Calculated properties

Within r2SCAN+rVV10, Ge2H6 adsorbed on dried amorphous SiO2, with strained, exposed Si and 1.4 free OH per nm² (1.45 nm² cell) (remark: one patch of a glass that a learned potential made; the slab has a lower form) is found to have a dipole moment change per cell upon adsorption (positive end outward = positive) of 0.08 e Å, a ΔZPE for adsorption of 0.03 eV and a harmonic entropy change of adsorption, ΔS_ads(250 °C, 1 bar) of -151 J/(mol K).